MoF5 (molybdenum(V) fluoride) in C2/m by r2SCAN+rVV10//rev-vdW-DF2 (remark: not checked against measurements; has imaginary modes; open d shells are described poorly without a U) => ΔHf -2.70 eV/atom; vs experimental value: formation enthalpy -1385 kJ/mol, or -2.392 eV/atom
4H-SiC in P63mc, Mg on Si's site next to interstitial H, 4H polytype, charge 0, spin 1/2, on the quasi-cubic site of Si, about C1 symmetry by PBEsol on HSE06 geometries => summed spin population Σρ(C) 0.89 electrons, summed spin population Σρ(H) 0.01 electrons, summed spin population Σρ(Mg) 0.04 electrons, summed spin population Σρ(Si) 0.07 electrons
surface reaction CHCHCHCHC* → CHCCHCHC* + H* on the Al-terminated γ-TiAl(110) surface by RPBE//rev-vdW-DF2 (remark: not checked against measurements) => ΔE of reaction with adsorbates at infinite separation 0.02 eV
a-InGaZnO (In:Ga:Zn = 3:2:1), In atom (neighbours O at 2.15, 2.15, 2.15 and 2.31 Å; H at 2.19 Å; nearest metal Ga at 2.89 Å; 1.83 Å from the defect) at an O vacancy holding one H (charge 0; as H on metal; the missing O was bonded to 1 In, 2 Ga and 1 Zn; nearest metals In at 1.8 Å, Ga at 2.0 Å, Zn at 2.2 Å, Ga at 2.5 Å and Ga at 3.5 Å) by LAK on r2SCAN geometries (remark: a learned potential made the glass; it may ionize in a larger cell; this form is never the stable one in HSE06) => atomic s spin population ρs in the PAW sphere 0.041 electrons, p spin population ρp inside the atom's PAW sphere 0.035 electrons, d-orbital spin population in the atom's PAW sphere 0.009 electrons
bare TiN(100), reaction Hf(NMe2)4 → C8H23HfN4* + H* (by C-H scission, on the surface's metal atoms; Hf(NMe2)4 = tetrakis(dimethylamido)hafnium) at a full inhibitor layer of bis(dimethylamino)dimethylsilane (bound by SiMe2(NMe2)2 → SiC4H12N* + C2H6N*; 1.1 per nm²), less one molecule per cell,, 1.78 nm² cell by optB88-vdW//r2SCAN+rVV10 (remark: not checked against measurements; no path to this product was searched) => energy of the adsorbed products relative to the separated reactants -2.20 eV
gas-phase reaction Y(SMe)3 → Y(SMe)2 + SMe by a collision-limit estimate on ωB97M-V//PBE0-D3(BJ) (remark: not checked against measurements) => upper-bound log10 k(p→∞) at 200 °C, with k in s⁻¹ -22.4, upper-bound log10 k(p→∞) at 300 °C, with k in s⁻¹ -15.1, upper-bound log10 k(p→∞) at 400 °C, with k in s⁻¹ -9.9
α-quartz GeO2 in P3121, B on Ge's site, charge +1, spin 1, about C1 symmetry, nucleus: O with 1 B at 1.48 Å and 1 Ge at 1.83 Å, 2.4 Å from the atom with the most spin by DD-PBE0 on HSE06 geometries (remark: a lower, rearranged state exists) => ¹⁷O hyperfine coupling (Axx + Ayy + Azz)/3 -27.2 MHz, oxygen-17 anisotropic hyperfine constant b, defined by A∥ = a + 2b -48.6 MHz, nuclear quadrupole coupling constant of ¹⁷O 9.22 MHz, atomic spin population (Voronoi partitioning) 0.611 electrons
a-InGaZnO (In:Ga:Zn = 1:1:2), Zn atom (neighbours O at 1.90, 1.92, 2.00 and 2.06 Å; nearest metal Zn at 2.76 Å; 4.83 Å from the defect) at an O vacancy (charge +1; the missing O was bonded to 1 In, 1 Ga and 2 Zn; nearest metals In at 1.8 Å, Zn at 2.4 Å, Zn at 2.4 Å, Ga at 2.7 Å and Zn at 3.4 Å) by HSE06 on r2SCAN geometries (remark: a learned potential made the glass; this form is never the stable one in HSE06) => atomic s spin population ρs in the PAW sphere 0.002 electrons, p spin population ρp inside the atom's PAW sphere 0.002 electrons, d-orbital spin population in the atom's PAW sphere 0.001 electrons